First-principles data

When AlSnTe (R-3m) is calculated with r2SCAN meta-GGA, the theoretical density is 4.51 g/cm³, the decomposition energy ΔE_d (compound minus competing phases) is 46 meV/atom and the cohesive energy E_c is 3.29 eV per atom.
When Li3BP2O8 (P-1) is calculated with r2SCAN meta-GGA, the theoretical density is 2.64 g/cm³, the decomposition energy ΔE_d (compound minus competing phases) is 12 meV/atom and the cohesive energy E_c is 5.42 eV per atom. Experiment gives it a density of 2.637 g/cm³ (triclinic, X-ray density).
We ran r²SCAN+U on BeF6Mn2 (Pnma, No. 62) and found that its theoretical density is 3.87 g/cm³ and its decomposition energy ΔE_d (compound minus competing phases) is 24 meV/atom.
We ran r2SCAN meta-GGA on C8TaTi7 (Fm-3m, No. 225) and found that its theoretical density is 6.19 g/cm³, its decomposition energy ΔE_d (compound minus competing phases) is -2 meV/atom, its cohesive energy E_c is 7.33 eV per atom and its total DOS at the Fermi energy is 0.17 per eV per atom.
We ran r2SCAN meta-GGA on CaGe4In3 (P3m1, No. 156) and found that its theoretical density is 5.60 g/cm³, its decomposition energy ΔE_d (compound minus competing phases) is 44 meV/atom, its cohesive energy E_c is 3.29 eV per atom and its total DOS at the Fermi energy is 0.21 per eV per atom.
We ran DFT (PBEsol) on NaNb3O18SrTe3 (P-3m1, No. 164) and found that its theoretical density is 5.03 g/cm³ and its decomposition energy ΔE_d (compound minus competing phases) is 48 meV/atom.
When Si2TiW3 (F222, No. 22) is calculated with r2SCAN meta-GGA, the theoretical density is 12.48 g/cm³, the cohesive energy E_c is 6.66 eV per atom and the total DOS at the Fermi energy is 0.629 per eV per atom.
We ran HSE06 hybrid DFT on P4Y5 (I4/m, No. 87) and found that its theoretical density is 4.26 g/cm³.
We ran r2SCAN meta-GGA on Au2Cs4Pt (Pnma, No. 62) and found that its theoretical density is 6.32 g/cm³, its decomposition energy ΔE_d (compound minus competing phases) is 29 meV/atom, its cohesive energy E_c is 2.43 eV per atom and its total DOS at the Fermi energy is 0.62 per eV per atom.
When AlCo2Ge (Fm-3m, No. 225) is calculated with r2SCAN meta-GGA, the theoretical density is 7.85 g/cm³, the decomposition energy ΔE_d (compound minus competing phases) is 56 meV/atom, the cohesive energy E_c is 4.50 eV per atom and the total DOS at the Fermi energy is 0.27 per eV per atom.
We ran r2SCAN meta-GGA on CaNi4P2 (P42/mnm, No. 136) and found that its theoretical density is 6.29 g/cm³, its decomposition energy ΔE_d (compound minus competing phases) is 17 meV/atom, its cohesive energy E_c is 4.63 eV per atom and its total DOS at the Fermi energy is 0.62 per eV per atom.
When Co2V2O7 (Fdd2) is calculated with r²SCAN+U, the theoretical density is 3.95 g/cm³.
We ran r2SCAN meta-GGA on AlSi6 (R-3m) and found that its theoretical density is 2.27 g/cm³, its decomposition energy ΔE_d (compound minus competing phases) is 110 meV/atom, its cohesive energy E_c is 4.40 eV per atom and its total DOS at the Fermi energy is 0.12 per eV per atom.
We ran r²SCAN+rVV10 on BiRh3S6 (C2/m, No. 12) and found that its theoretical density is 6.45 g/cm³, its decomposition energy ΔE_d (compound minus competing phases) is 32 meV/atom, its cohesive energy E_c is 4.41 eV per atom and its total DOS at the Fermi energy is 0.05 per eV per atom.
When AlGa2O6Sc (R3, No. 146) is calculated with r2SCAN meta-GGA, the theoretical density is 5.21 g/cm³, the decomposition energy ΔE_d (compound minus competing phases) is 50 meV/atom and the cohesive energy E_c is 5.82 eV per atom.
When La2ScN3 (C2/m) is calculated with r2SCAN meta-GGA, the theoretical density is 6.30 g/cm³, the decomposition energy ΔE_d (compound minus competing phases) is 81 meV/atom and the cohesive energy E_c is 6.04 eV per atom.
We ran r2SCAN meta-GGA on Zn2GeN2 (Pm) and found that its theoretical density is 6.34 g/cm³, its decomposition energy ΔE_d (compound minus competing phases) is 46 meV/atom, its cohesive energy E_c is 3.50 eV per atom and its total DOS at the Fermi energy is 0.06 per eV per atom.
When AlInO4Sr (Pnma, No. 62) is calculated with r2SCAN meta-GGA, the theoretical density is 5.97 g/cm³, the decomposition energy ΔE_d (compound minus competing phases) is 119 meV/atom and the cohesive energy E_c is 5.40 eV per atom.
We ran r2SCAN meta-GGA on Cu2PtTi (Cm, No. 8) and found that its theoretical density is 11.25 g/cm³, its decomposition energy ΔE_d (compound minus competing phases) is 11 meV/atom, its cohesive energy E_c is 5.04 eV per atom and its total DOS at the Fermi energy is 0.43 per eV per atom.
We ran r²SCAN+rVV10 on O6RuW (P2/m, No. 10) and found that its theoretical density is 6.61 g/cm³, its decomposition energy ΔE_d (compound minus competing phases) is 153 meV/atom, its cohesive energy E_c is 5.51 eV per atom and its total DOS at the Fermi energy is 0.29 per eV per atom.
We ran r2SCAN meta-GGA on BaZn2S3 (Pmn21) and found that its theoretical density is 4.15 g/cm³, its decomposition energy ΔE_d (compound minus competing phases) is 145 meV/atom and its cohesive energy E_c is 3.63 eV per atom.
We ran rev-vdW-DF2 on PoSeTe (Pmn21, No. 31) and found that its theoretical density is 6.55 g/cm³ and its decomposition energy ΔE_d (compound minus competing phases) is 65 meV/atom.
When AlNbO3 (P2/c, No. 13) is calculated with r2SCAN meta-GGA, the theoretical density is 5.57 g/cm³, the decomposition energy ΔE_d (compound minus competing phases) is 80 meV/atom, the cohesive energy E_c is 6.58 eV per atom and the total DOS at the Fermi energy is 0.09 per eV per atom.
When I3NNd2 (P-1, No. 2) is calculated with vdW-DF-cx, the theoretical density is 5.80 g/cm³ and the decomposition energy ΔE_d (compound minus competing phases) is -47 meV/atom.